Simulation summary

Calculations on a Ga atom (bonded to 5 O at 1.87 to 2.03 Å) in amorphous InGaZnO4 (cooled at 270 K/ps) (defect-free, quenched sample 1) with r2SCAN with semicore states (remark: such values missed their lab check; a learned potential made the glass) yield a quadrupole coupling C_Q of ⁷¹Ga of 13.5 MHz.
Calculations on the reaction ScCp3* + H* → ScCp2* + CpH* on Al/Sc-terminated Al3Sc(111) with RPBE//rev-vdW-DF2 (remark: this method puts whole depositions too far uphill) yield a reaction energy (each species adsorbed separately) of 0.59 eV.
Calculations on V_{N}-C_{Si} in beta-trisilicon tetranitride (space group No. 176) (charge 0, spin 1/2, on the N site with 3 Si at a mean 1.73 Å, about Cs symmetry, nucleus: Si with 3 N at 1.76 to 1.79 Å, 3.34 Å from the atom with the most spin) with r2SCAN on HSE06 geometries yield a net spin on the atom (in its Voronoi cell) of 0.014 electrons.
With transition-state theory on HSE06-D3(BJ)//r2SCAN+rVV10, we obtain for the reaction O-[C3H9Si]* + AlMe2(OiPr) → O-AlMe(OiPr)* + [C3H9Si]Me (AlMe2(OiPr) = isopropoxodimethylaluminium) at a full inhibitor layer of (dimethylamino)trimethylsilane (bound by SiMe3(NMe2) + H* → SiC3H9* + C2H7N; 2.7 per nm²), less one molecule per cell, on a-Al₂O₃ (7.2 OH/nm²) (1.11 nm² cell, gas at 10 Pa) (remark: not checked against measurements; a higher saddle may lie on the way; one patch of a glass that a learned potential made; the slab has a lower form; with estimated vibrations) a log10 of the net rate per site in s⁻¹, ignoring competing reactions (150 °C) of -10.9, a log10 of the net rate per site in s⁻¹, ignoring competing reactions (250 °C) of -6.3 and a log10 of the net rate per site in s⁻¹, ignoring competing reactions (350 °C) of -3.2.
Calculations on Pca2₁ ZrO₂ with 6.25% Sc on cation sites, compensated by vacancies on 1.56% of O sites (clamped to the polar phase's (001) plane at -1% biaxial strain, in its own lowest orientation, one quasi-random Zr30Sc2O63 cell) with r2SCAN+rVV10 yield a mean Bader charge of Sc of 2.11 e, a mean Bader charge of Zr of 2.69 e and a mean Bader charge of O of -1.35 e.
Calculations on the aqueous conversion of [Ti(C6H5O)(OH)3(H2O)] (trigonal bipyramidal, singlet, ligand bound by 1 phenolic O) to [Ti(C6H5O)(OH)3] (tetrahedral, singlet, ligand bound by 1 phenolic O) (balanced by liquid water; ligand, in any protonation state: phenolate) with ωB97M-V/SMD//B3LYP-D4 with 12 explicit outer waters and a learned potential's vibrations (remark: not checked against measurements; unsure by about 10 kJ/mol) yield a standard Gibbs energy change at 25 °C of 26.0 kJ/mol.
With LC-ωPBE-D3(BJ)/SMD//B3LYP-D4, we obtain for the cleavage of the Si–H bond in the SiGe cluster model Si(GeH₃)₂(OH)-H by aqueous F⁻ (3 further explicit waters, etchant at 1 mol/L, associative path) (remark: this method missed its lab check; the change with temperature is unreliable; rough, as its top isn't a saddle) a log10 of the Eyring rate per bond in s⁻¹ (80 °C, 1 mol/L of etchant) of -3.5.
With r2SCAN+rVV10, we obtain for a parallel-aligned van der Waals bilayer of WSi₂N₄ with an AbBcBbA bottom layer and a BcCaCcB top layer (sites lettered from the bottom, anions in capitals, in an applied vertical field D/ε0, positive upward, atoms held fixed) (remark: not checked against measurements) an out-of-plane electronic polarizability per area over ε0 (slope of the potential step against the field) of 15.31 Å.
With rev-vdW-DF2, we obtain for N in place of one Si atom 4.1 Å below the Si-terminated NbSi2(10-12) surface (N relaxes off the site) (remark: this method missed its lab check on pure metals) a substitution energy (N taken from gaseous NH3 minus 3/2 H2, Si returned to solid Si) of 2.99 eV.
Calculations on gaseous B2Br4⁻ (doublet, anion of: diboron tetrabromide) with ωB97X-D3(BJ) yield a B-Br bond length of 1.963 Å and a B-B distance of 1.599 Å.
With RPBE + dilute-defect thermodynamics, we obtain for the point defect V_{Ni} in Al₃Ni₂ (space group No. 164) (remark: not checked against measurements) an effective formation energy at low temperature (stoichiometric crystal) of 0.67 eV.
Calculations on interstitial B at the coincidence interface of Al3Sc(111) with two sheets of graphene (one solute atom per 0.87 nm², matched at 3:16 surface cells, rotated by 30°, graphene strained by 1.8% and 1.8%) with r2SCAN+rVV10 (remark: not checked against measurements; an idealized interface, with no sites tried inside the graphene) yield a segregation energy from an interstitial site in bulk Al3Sc (negative if bound) (most stable site) of -0.98 eV.